First-principles data

We ran HSE06 on Ti on Al's site next to Y on Al's site in wurtzite AlN (space group P63mc) (charge -1, spin 1, about Cs symmetry, nucleus: Al with 4 N at 1.85 to 1.92 Å, 2.87 Å from the atom with the most spin, mean of 2 alike) and found that its quadrupole coupling eQVzz/h of ²⁷Al is 1.87 MHz, its field-gradient asymmetry η is 0.36, its net spin on the atom (in its Voronoi cell) is 0.020 electrons, its net s spin on the atom (in its PAW sphere) is 0.001 electrons and its net d spin on the atom (in its PAW sphere) is 0.004 electrons.